gaseous YCl2(hmds), hmds: bis(trimethylsilyl)amido | PBE0-D3(BJ) | interatomic distance between the central yttrium atom and the chlorine atom of the ligand: 2.480 Å | interatomic distance between the central yttrium atom and the nitrogen atom of the ligand: 2.152 Å | intrinsic atomic orbital (IAO) charge of the central Y atom: 1.23 e | Bader partial charge on the Y centre: 2.12 e
ZrCp(NMe2)3 adsorbed on Si0.5Ge0.5(100)-(2×1), with one Cl on each dimer atom, coverage 0.82 per nm², intact | RPBE-D3//r2SCAN+rVV10 (remark: not checked against measurements; the gap nearly closes, so it's sensitive to the cell and method; one random arrangement of the alloy) | adsorption energy (negative if bound): -0.58 eV
CoCl2(10-14) surface, reaction Co(hfac)2* → Co vacancy + Co(hfac)2(g) at a top Co atom (originally bonded to 5 Cl), 1.49 nm² supercell | RPBE//r2SCAN+rVV10 (remark: not checked against measurements; another spin state is close in energy; crowded by its periodic images) | energy change on desorption of the etch product: -1.57 eV
freestanding (001)-oriented HfO2 thin film 6 cation layers thick, cut from the ferroelectric orthorhombic Pca2_1 phase, polar axis c, 1×2 cell, with 2 × (OH⁻ added on the positive face and H⁺ added on the negative face), doped with 1 La for Hf and 1 F for O per 52 Å² cell, dopants in the outermost cation layer at the polarization's positive face | PBEsol on r2SCAN+rVV10 geometries (remark: not checked against measurements) | solution energy (taking up hexagonal La2O3 and HF and giving off monoclinic HfO2 and H2O): -2.194 eV per La